DFT results

compound & space group & case & theory & remark & result \\
\hline
beta-Si3N4 & - & carbon on the silicon site neighboring boron on the silicon site, charge 0, spin 1/2, about C1 symmetry, nucleus: Si with 4 N at 1.72 to 1.73 Å, 1.72 Å from the atom with the most spin, the higher in isotropic coupling's size of 2 such & r²SCAN on HSE06 geometries & - & Voronoi spin population of the atom 0.004 electrons \\
α-quartz SiO2 & P3221 & silicon vacancy, charge -3, spin 1/2, about C1 symmetry, nucleus: Si with 4 O at 1.61 to 1.62 Å, part of the defect, 3.88 Å from the atom with the most spin & PBEsol on HSE06 geometries & HSE06, which gave the structure, may spread the hole too far & Voronoi spin population of the atom 0.000 electrons \\
4H-SiC & P63mc & hydrogen interstitial neighboring magnesium on the silicon site, 4H polytype, charge 0, spin 1/2, on the quasi-cubic site of Si, about C1 symmetry, nucleus: Si with 4 C at 1.85 to 1.89 Å, 1.85 Å from the atom with the most spin, the higher in isotropic coupling's size of 2 such & DD-PBE0 on HSE06 geometries & - & Voronoi spin population of the atom 0.005 electrons \\
HfZrO4 & Pc & Ge on Hf's site, polar orthorhombic phase, Hf and Zr in alternate (001) planes, charge -1, spin 1/2, about C1 symmetry, nucleus: Hf with 7 O at 2.07 to 2.26 Å, 3.49 Å from the atom with the most spin & HSE06 & this charge is never the stable one & Voronoi spin population of the atom 0.007 electrons; d contribution to the site's PAW-sphere spin magnetisation 0.006 electrons \\
monoclinic HfO2 & - & oxygen vacancy neighboring lanthanum on the hafnium site, charge -2, spin 1/2, on the O site with 3 Hf at a mean 2.08 Å, about C1 symmetry, nucleus: La with 7 O at 2.25 to 3.15 Å, part of the defect, 3.49 Å from the atom with the most spin & PBEsol on HSE06 geometries & - & Voronoi spin population of the atom 0.040 electrons \\
Si & - & cobalt interstitial neighboring a substitutional germanium impurity, charge +1, spin 1, about C2v symmetry, nucleus: Si with 4 Si at 2.35 to 2.36 Å, 4.52 Å from the atom with the most spin, mean of 4 alike & DD-PBE0 on HSE06 geometries & - & Voronoi spin population of the atom 0.010 electrons \\
zinc-blende SiGe & F-43m & vacancy of Si next to interstitial H, an ordered alloy, charge -1, spin 1, about C3v symmetry, nucleus: Si with 4 Ge at 2.40 Å, 2.4 Å from the atom with the most spin, mean of 3 alike & r²SCAN on HSE06 geometries & - & Voronoi spin population of the atom 0.024 electrons \\
α-Al2O3 & R-3c & Hf on Al's site, charge 0, spin 1/2, about C3 symmetry, nucleus: Al with 6 O at 1.82 to 1.99 Å, 2.91 Å from the atom with the most spin, mean of 3 alike & HSE06 & - & Voronoi spin population of the atom 0.003 electrons; PAW-sphere s spin population of the atom 0.001 electrons; d contribution to the site's PAW-sphere spin magnetisation 0.001 electrons \\
zinc-blende GaAs & F-43m & Ga on As's site, charge +1, spin 3/2, about Td symmetry, nucleus: Ga with 4 Ga at 2.56 to 2.59 Å, part of the defect and with the most spin & r²SCAN on HSE06 geometries & the ground state is unsure & Voronoi spin population of the atom 0.718 electrons \\
MgO & - & carbon on the oxygen site, charge +1, spin 3/2, about Oh symmetry, nucleus: C with 6 Mg at 2.25 Å, part of the defect and with the most spin & r²SCAN on HSE06 geometries & - & Voronoi spin population of the atom 2.178 electrons \\
orthorhombic Si2N2O & Cmc21 & hydrogen interstitial neighboring a hydrogen interstitial, charge +1, spin 1/2, about C1 symmetry, nucleus: Si with 1 O at 1.62 Å and 3 N at 1.72 to 1.73 Å, 2.72 Å from the atom with the most spin & HSE06 & this charge is never the stable one & Voronoi spin population of the atom -0.002 electrons; net p-electron spin within the atom's projector augmented-wave sphere -0.001 electrons; d contribution to the site's PAW-sphere spin magnetisation -0.001 electrons \\
tetragonal SrTiO3 & I4/mcm & vacancy of Sr next to interstitial H, charge 0, spin 1/2, about C1 symmetry, nucleus: O with 2 Ti at 1.88 to 1.98 Å and 3 Sr at 2.70 to 2.78 Å, 2.76 Å from the atom with the most spin & r²SCAN on HSE06 geometries & this charge is never the stable one; some of the distortion may be the host's own & Voronoi spin population of the atom 0.056 electrons \\